crystal, symmetry, case, theory, remark, result, observed
monoclinic ZrBr₄, "P2/c, monoclinic", +1.5% biaxial strain in the (001) plane, r2SCAN+D3(BJ), doubtful, hole effective mass (harmonic mean over directions) 1.649 m_0, -
cubic Ca₃AsI₃, "Pm3̄m, cubic", -, r²SCAN, -, hole effective mass (harmonic mean over directions) 0.393 m_0; Voigt–Reuss–Hill shear modulus 21.29 GPa; aggregate Young's modulus Y (VRH) 52.55 GPa; C11 76.53 GPa; C12 11.09 GPa, -
monoclinic ordered Cd₀.₇₅Zn₀.₂₅Te, "Cm, monoclinic", -1.5% biaxial strain in the (001) plane, r²SCAN, -, hole effective mass (harmonic mean over directions) 0.266 m_0; strain energy 3.087 meV/atom; direction-averaged in-plane stress σip (positive for tension) -0.909 GPa, -
β-InSe, -, -4.5% biaxial strain in the (0001) plane, LDA, -, hole effective mass (harmonic mean over directions) 0.383 m_0; strain energy 33.39 meV/atom; direction-averaged in-plane stress σip (positive for tension) -4.548 GPa, "unstrained InSe (γ, R3m): hole mass 0.73 m_e (in the basal plane, photoluminescence)"
monoclinic GeSiN₂O, "Cm, monoclinic", -2.25% biaxial strain in the (100) plane, LDA, -, hole effective mass (harmonic mean over directions) 1.849 m_0, -
rhombohedral YAlO₃, "R32, rhombohedral", -, PBEsol, doubtful, hole effective mass (harmonic mean over directions) 1.652 m_0, -
monoclinic LuNbO₄, "P2₁, monoclinic", -, r²SCAN, doubtful, hole effective mass (harmonic mean over directions) 2.355 m_0, -
BaSrZrSnO6, P42/mmc, -, PBEsol, doubtful, hole effective mass (harmonic mean over directions) 1.157 m_0, -
Zr2N2S, P63/mmc, +1.5% uniaxial strain along [1-100], LDA, -, hole effective mass (harmonic mean over directions) 0.454 m_0; strain energy 1.938 meV/atom; σ_uniaxial (tensile > 0) 2.958 GPa, -
monoclinic TlAg₃Se₂, "C2/m, monoclinic", -2.4% biaxial strain in the (001) plane, PBE, doubtful: the gap is so narrow that the bands may be inverted, hole effective mass (harmonic mean over directions) 0.315 m_0, -
PbZrSe3, P4mm, -, SCAN, doubtful, hole effective mass (harmonic mean over directions) 0.469 m_0, -
trigonal Ba₂NF, "P3̄m1, trigonal", +4.5% biaxial strain in the (0001) plane, GLLB-SC, doubtful, hole effective mass (harmonic mean over directions) 4.519 m_0, -